Simulation summary

triclinic C25H30Cl2FeN6O8 (P1) by r²SCAN+rVV10 → occupation n_2p per N atom 3.4, occupied N 2p band centre relative to the VBM -5.52 eV, occupation n_1s per H atom 0.6, occupied H 1s band centre relative to the VBM -6.14 eV, occupation n_3d per Fe atom 6.6, occupied Fe 3d band centre relative to the VBM -0.74 eV